First-principles data

InAl3P4 (P-43m), La on Al's site, an ordered alloy
functional: DFT (r2SCAN)
nearest-neighbor La-P distance (charge state +1): 2.75 angstrom
La off-site displacement, q = +1: 0.46 angstrom
nearest-neighbor La-P distance (charge state 0): 2.78 angstrom
La off-site displacement, q = 0: 0.08 angstrom